Calculations on hexagonal ZnTi3N (P6_3/mmc) with DFT-PBEsol yield a lowest zone-center optical phonon frequency (negative if imaginary) of 127.8 cm⁻¹, a basal-plane ρ_e-ph at room temperature of 32.27 micro-ohm cm, a c-axis electron-phonon resistivity at room temperature of 13.32 micro-ohm cm, a dimensionless electron–phonon coupling λ_el-ph of 0.139 and an electron MFP at room temperature of 11.50 nm.

Calculations on tetragonal Al3Fe4Si (P4/mmm) with PET-OMat-S (machine-learned potential) yield a lowest zone-center optical phonon frequency (negative if imaginary) of 128.5 cm⁻¹.

With DFT-PBEsol, we obtain for rhombohedral CaGeTe2 (R-3m) (at a pressure of 1 GPa) a lowest zone-center optical phonon frequency (negative if imaginary) of 83.21 cm⁻¹, an average electronic part of the relative permittivity of 13.89 and a zero-frequency electronic refractive index (directional average) of 3.727.

With DFT-r2SCAN, we obtain for orthorhombic SnCdPAs (I2_12_12_1) ((100) in-plane biaxial strain of +2%, no out-of-plane cell relaxation) a lowest zone-center optical phonon frequency (negative if imaginary) of 54.75 cm⁻¹.

Calculations on tetragonal Mo7Ti (P4/mmm) with DFT-r2SCAN yield a lowest zone-center optical phonon frequency (negative if imaginary) of 153.2 cm⁻¹.

With rVV10, we obtain for monoclinic Ga2In2SSe3 (Pm) ((001) in-plane biaxial strain of -3%) a lowest zone-center optical phonon frequency (negative if imaginary) of 45.34 cm⁻¹.

Calculations on orthorhombic AlNi (Pmmn) with EAM (force field) (remark: doubtful: it relaxed to a cell whose proportions differ from the given one's by over 8%) yield a lowest zone-center optical phonon frequency (negative if imaginary) of 113.8 cm⁻¹.

With rev-vdW-DF2, we obtain for Mg2Al2Se3Te2 (P-3m1) a lowest zone-center optical phonon frequency (negative if imaginary) of 30.09 cm⁻¹, a mean κ_lat (T = 300 K) of 3.060 W/(m K), a phonon thermal conductivity κ_ph in the plane normal to c at room temperature of 4.199 W/(m K), a phonon thermal conductivity along the c-axis at room temperature of 0.782 W/(m K) and a mean phonon thermal conductivity κ_ph at room temperature, excluding phonon-isotope scattering of 3.130 W/(m K).